tetragonal Mg30CoTiO32 in P4/mmm was studied in r²SCAN+U, where its electron mass (along c) equals 5.5 m_e.
Within r2SCAN meta-GGA, BeHgS<sub>2</sub> in No. 31 is found to have an electron mass (along b) of 0.20 m_e, an electron mass (along c) of 0.31 m_e and an electron mass (along a) of 0.32 m_e.